crystal & symmetry & case & measured & method & remark & surface energy σ [J/m^2] \\
\hline
thorium(IV) silicate(110) & I4_1/amd, tetragonal & thickness t = 10.1 Å & - & r2SCAN meta-GGA & - & 1.25 \\
NaLiSiH6 & F-43m & (110) surface, 7.5 Å film & - & GGA-PBE & - & 0.33 \\
molybdenum mononitride(10-10) & P6_3/mmc, hexagonal & thickness t = 12.4 Å & - & GGA-PBE & - & 1.96 \\
HfCoNiSi2 & P4/nmm & (100) surface, 3.7 Å film & - & PET-OMat-S (machine-learned potential) & - & 2.05 \\
zinc-blende AlAs & F-43m & (110) surface, 12.2 Å film & - & GGA-PBE & - & 0.71 \\
Sc2InN3 & I4/mmm & (110) surface, 9.2 Å film & - & GGA-PBE & - & 0.95 \\
In2Al3P5(100) & Imm2, orthorhombic & thickness t = 6.0 Å & - & GGA-PBE & doubtful: it includes the strain energy of another functional's geometry & 0.82 \\
Ga2AsCl(100) & Pmn2_1, orthorhombic & thickness t = 6.0 Å & - & PET-OMAD-S (machine-learned potential) & - & 0.30 \\
Ge3SSeTe(010) & Cm, monoclinic & thickness t = 10.0 Å & - & MS2 & doubtful: it includes the strain energy of another functional's geometry & 0.30 \\
Pb3STe2 & P-3m1 & (10-10) surface, 3.9 Å film & - & PET-MAD-S 1.6 (machine-learned potential) & - & 0.46 \\
GeSiO4(010) & P2_1/c, monoclinic & thickness t = 6.6 Å & - & r2SCAN+D3(BJ)-ATM & - & 1.40 \\
SC16 gallium monoarsenide(110) & Pa-3, cubic & thickness t = 7.3 Å & GaAs (zinc-blende, F-43m): surface energy 0.86 J/m² ((110) face) & r2SCAN meta-GGA & doubtful: it includes the strain energy of another functional's geometry & 0.68 \\